optB88-vdW//rev-vdW-DF2 gives the reaction Si(CH3)(OC(CF3)(CHC(CF3)(O)))* → SiOC(CF3)(CHC(CF3)(O))* + CH3* on Ir(111) (remark: the same calculation in rev-vdW-DF2 missed its lab check) an intrinsic activation energy of the surface step, from the adsorbed reactant of 1.31 eV. r²SCAN-D4//ωB97X-D3(BJ) predicts that the gas-phase dissociative ionization e⁻ + Zr(NMe2)(OH)2 → Zr(OH)2⁺ + NMe2 + 2 e⁻ (remark: not checked against measurements) has a thermodynamic threshold (T = 0 K) of 9.97 eV. harmonic transition-state theory on optB88-vdW//rev-vdW-DF2 gives cleavage of hydrogen from surface-bound CH2, with CH and H both staying adsorbed, on θ-CuAl2(001) terminated by aluminum (remark: the same calculation in rev-vdW-DF2 missed its lab check on barriers; the surface itself rearranges) a log10 k_fwd (s⁻¹) at 200 °C of 0.3, a log10 k_fwd (s⁻¹) at 300 °C of 2.6, a log10 k_fwd (s⁻¹) at 400 °C of 4.2 and a log10 of the reverse rate constant in s⁻¹ at 300 °C, per site at unit coverages of 4.2. GGA-PBEsol predicts that O atoms randomly occupying interstitial sites in ruthenium monoaluminide (Pm-3m, no. 221) (2.8 per 100 lattice sites) has a typical O–O nearest-neighbor distance of 5.46 Å, a typical shortest O–Al distance for each O atom of 1.82 Å, a typical shortest O–Ru distance for each O atom of 2.14 Å, a typical Al–Al nearest-neighbor distance of 2.95 Å, a typical shortest Al–Ru distance for each Al atom of 2.56 Å and a typical Ru–Ru nearest-neighbor distance of 2.95 Å.